{"compound": "NbSi2", "space_group": "P6222, hexagonal", "system": "substitutional Zn on the Si site, Δμ_i ≤ 0 and vacancy E_f ≥ 0 as the only bounds on the rich limits, no limits from other compounds", "method": "PBEsol on r2SCAN geometries", "remark": "not checked against measurements", "solution energy (Nb-rich, Zn from bulk Zn) [eV]": 0.04, "solution energy (Si-rich, Zn from bulk Zn) [eV]": 1.03}
{"compound": "Ta4N3", "space_group": "I4/mmm, tetragonal", "system": "substitutional Pt on the Ta site, vacancy-ordered rock-salt structure, lowest-energy inequivalent site", "method": "RPBE on r2SCAN geometries", "remark": "not checked against measurements", "solution energy (against bulk Pt and bulk Ta) [eV]": 1.99}
{"compound": "NbAl3", "space_group": "I4/mmm, tetragonal", "system": "substitutional Si on the Al site, lowest-energy inequivalent site, rich limits bounded by the elemental phases or spontaneous vacancy formation, competing compounds not considered", "method": "PBEsol on r2SCAN geometries", "remark": "not checked against measurements", "solution energy (Nb-rich, Si from bulk Si) [eV]": -0.53, "solution energy (Al-rich, Si from bulk Si) [eV]": 0.04}
{"compound": "TiSi", "space_group": "Pnma, orthorhombic", "system": "substitutional Y on the Si site", "method": "optB86b-vdW on r2SCAN geometries", "remark": "not checked against measurements", "solution energy (against bulk Y and bulk Si) [eV]": 4.40}
{"compound": "Ti2AlC", "space_group": "P63/mmc, hexagonal", "system": "substitutional Ni on the C site", "method": "RPBE on r2SCAN geometries", "remark": "not checked against measurements", "solution energy (against bulk Ni and diamond) [eV]": 2.94}
{"compound": "extra Fe atom in organosilicate glass (SiCOH) with one methyl group to each Si", "system": "in the 0 charge state, mean over the most stable site of each cell", "method": "r²SCAN", "remark": "not checked against measurements; the glass is a bond-switching model", "solution energy (against bulk Fe) [eV]": 3.28, "solution energy (against a free Fe atom) [eV]": -1.34}
{"compound": "an extra Ir atom in porous organosilicate glass (SiCOH) with two methyl groups to three Si", "system": "charge 0, mean over cells' lowest sites", "method": "DD-PBE0 on r2SCAN geometries", "remark": "not checked against measurements; the glass is a bond-switching model", "solution energy (against a free Ir atom) [eV]": -1.73}
{"compound": "IrSi", "space_group": "Pnma", "system": "interstitial Cl, most stable site, Cl next to 1 Si and 3 Ir, host Si displaced off the lattice sites, Cl taken from HCl with release of H2", "method": "r²SCAN", "remark": "not checked against measurements; the small cell strains the interstitial, raising its energy", "solution energy (without zero-point energy) [eV]": 5.74, "solution energy (with zero-point energy) [eV]": 5.76}
{"compound": "CoSi2", "space_group": "Fm-3m", "system": "Sb on Co's site, rich limits set by the pure elements or spontaneous vacancies, ignoring other compounds", "method": "RPBE on r2SCAN geometries", "remark": "not checked against measurements", "solution energy (Co-rich, Sb from bulk Sb) [eV]": 3.82, "solution energy (Si-rich, Sb from bulk Sb) [eV]": 2.58}
{"compound": "Ni2Si", "space_group": "Pnma, orthorhombic", "system": "substitutional Ge on the Ni site, lowest-energy inequivalent site, rich limits bounded by the elemental phases or spontaneous vacancy formation, competing compounds not considered", "method": "PBEsol on r2SCAN geometries", "remark": "not checked against measurements", "solution energy (Ni-rich, Ge from bulk Ge) [eV]": 2.36, "solution energy (Si-rich, Ge from bulk Ge) [eV]": 1.43}
{"compound": "NiSi2", "space_group": "Fm-3m", "system": "K on Si's site", "method": "r²SCAN", "remark": "not checked against measurements", "solution energy (against bulk K and bulk Si) [eV]": 4.43}
{"compound": "Ni3Si", "space_group": "Pm-3m, cubic", "system": "substitutional K on the Ni site", "method": "r²SCAN", "remark": "not checked against measurements", "solution energy (against bulk K and bulk Ni) [eV]": 7.10}
{"compound": "interstitial P in amorphous Ir45Ta55", "system": "initially placed in the largest voids and relaxed, averaged over sites", "method": "PBEsol on r2SCAN geometries", "remark": "not checked against measurements; a learned potential made the glass", "solution energy (against bulk P) [eV]": -1.42, "solution energy at the easiest hop's saddle (against bulk P) [eV]": -0.39}
{"compound": "Al3O3N with an amorphous structure", "system": "one Kr atom, most stable location in one simulation box, center-to-nearest-atom distance in undisturbed glass: 1.05 Å, shortest contact: Kr···Al 2.58 Å", "method": "PBE0-D3(BJ) on r2SCAN+rVV10 geometries", "remark": "not checked against measurements; a learned potential made the glass; bonds of the glass change", "solution energy (from the free gas, negative if bound) [eV]": 1.90}
{"compound": "Mo3Si", "space_group": "Pm-3n, cubic", "system": "substitutional W on the Mo site, Δμ_i ≤ 0 and vacancy E_f ≥ 0 as the only bounds on the rich limits, no limits from other compounds", "method": "PBEsol on r2SCAN geometries", "remark": "not checked against measurements", "solution energy (Mo-rich, W from bulk W) [eV]": 0.34, "solution energy (Si-rich, W from bulk W) [eV]": -0.15}
{"compound": "isolated Y atom dissolved in a-SiO2 (OH:Si = 1:6)", "system": "total charge +3, E_F halfway between the band edges, sample mean over cells with the metal at each cell's lowest-energy site", "method": "HSE06 on r2SCAN geometries", "remark": "not checked against measurements; the glass is a bond-switching model", "solution energy (against a free Y atom) [eV]": -5.25}
{"compound": "sp²-bonded a-BN with one extra Sb atom", "system": "total charge +2, E_F halfway between the band edges, sample mean over cells with the metal at each cell's lowest-energy site", "method": "HSE06 on r2SCAN geometries", "remark": "not checked against measurements; the glass is a bond-switching model; the glass settled further in some cells", "solution energy (against a free Sb atom) [eV]": 0.00}
{"compound": "Ti2N", "space_group": "P42/mnm", "system": "interstitial Cl, most stable site, Cl taken from Cl2 gas", "method": "PBEsol on rescaled r2SCAN geometries", "remark": "not checked against measurements; the lowest interstitial has a host atom off its site, which may take a high barrier to reach; in the undisturbed crystal it would dissolve less, bind to vacancies more strongly and perhaps move faster", "solution energy (without zero-point energy) [eV]": 1.30, "solution energy (with zero-point energy from r2SCAN) [eV]": 1.35}
{"compound": "interstitial Ir in amorphous Nb2O5", "system": "total charge +3, E_F halfway between the band edges, sample mean over cells with the metal at each cell's lowest-energy site", "method": "r²SCAN", "remark": "not checked against measurements; a learned potential made the glass; the glass settled further in some cells", "solution energy (against bulk Ir) [eV]": 0.48, "solution energy (against a free Ir atom) [eV]": -6.63}
{"compound": "NbN", "space_group": "P-6m2, hexagonal", "system": "substitutional Cd on the N site", "method": "PBEsol on r2SCAN geometries", "remark": "not checked against measurements; a structure wasn't relaxed in its final electronic state", "solution energy (against bulk Cd and N2) [eV]": 12.49}
{"compound": "TaN", "space_group": "P-6m2, hexagonal", "system": "substitutional Cd on the N site", "method": "optB86b-vdW on r2SCAN geometries", "remark": "not checked against measurements; a structure wasn't relaxed in its final electronic state; may not be converged with the cell's size", "solution energy (against bulk Cd and N2) [eV]": 13.49}
{"compound": "Ta2C", "space_group": "P-3m1", "system": "Pt on C's site", "method": "optB86b-vdW on r2SCAN geometries", "remark": "not checked against measurements", "solution energy (against bulk Pt and diamond) [eV]": 6.32}
{"compound": "HfC", "space_group": "Fm-3m, cubic", "system": "bound Cl–vacancy pair, with the vacancy on the Hf site,, V_Hf-trapped Cl, 5 Hf/5 C coordination, host C relaxed away from lattice sites, V_Hf formation counted, referenced to Cl2(g) and pure Hf", "method": "r²SCAN", "remark": "not checked against measurements", "solution energy (without zero-point energy) [eV]": 6.98, "solution energy (with zero-point energy) [eV]": 7.02}
{"compound": "an extra In atom in amorphous Ga2O3", "system": "charge +1, Fermi level at mid-gap, mean over cells' lowest sites", "method": "r²SCAN", "remark": "not checked against measurements; a learned potential made the glass; charge or spin leaves the guest in some cells", "solution energy (against bulk In) [eV]": -1.16, "solution energy (against a free In atom) [eV]": -3.56}
{"compound": "Zr", "space_group": "P63/mmc, hexagonal", "system": "Ge at a substitutional site", "method": "optB86b-vdW on r2SCAN geometries", "remark": "not checked against measurements", "solution energy (against bulk Ge) [eV]": -1.18}
{"compound": "interstitial Ag in amorphous Al2O3", "system": "in the 0 charge state, mean over the most stable site of each cell", "method": "r²SCAN", "remark": "not checked against measurements; a learned potential made the glass; the glass settled further in some cells", "solution energy (against bulk Ag) [eV]": 2.68, "solution energy (against a free Ag atom) [eV]": -0.19}
{"compound": "V2N", "space_group": "P-31m, trigonal", "system": "substitutional In on the vanadium site, Δμ_i ≤ 0 and vacancy E_f ≥ 0 as the only bounds on the rich limits, no limits from other compounds", "method": "optB86b-vdW on r2SCAN geometries", "remark": "not checked against measurements", "solution energy (V-rich, In from bulk In) [eV]": 4.22, "solution energy (N-rich, In from bulk In) [eV]": 2.58}
{"compound": "interstitial Rh in amorphous ZrSiO4", "system": "in the 0 charge state, mean over the most stable site of each cell", "method": "r²SCAN", "remark": "not checked against measurements; a learned potential made the glass", "solution energy (against bulk Rh) [eV]": 2.46, "solution energy (against a free Rh atom) [eV]": -2.94}
{"compound": "NiSi", "space_group": "Pnma", "system": "Rh on Si's site", "method": "PBEsol on r2SCAN geometries", "remark": "not checked against measurements; may not be converged with the cell's size", "solution energy (against bulk Rh and bulk Si) [eV]": 1.87}
{"compound": "interstitial In in amorphous Ru80P20", "system": "initially placed in the largest voids and relaxed, averaged over sites", "method": "RPBE on r2SCAN geometries", "remark": "not checked against measurements; a learned potential made the glass", "solution energy (against bulk In) [eV]": 1.38}
{"compound": "an extra Sn atom in amorphous WSi2", "system": "relaxed from the largest voids, mean over sites", "method": "RPBE on r2SCAN geometries", "remark": "not checked against measurements; a learned potential made the glass", "solution energy (against bulk Sn) [eV]": 1.22}
{"compound": "an extra In atom in amorphous SiOₓ with x = 1.75", "system": "charge +1, Fermi level at mid-gap, mean over cells' lowest sites", "method": "PBEsol on r2SCAN geometries", "remark": "not checked against measurements; the glass is a bond-switching model", "solution energy (against bulk In) [eV]": 1.28, "solution energy (against a free In atom) [eV]": -1.44}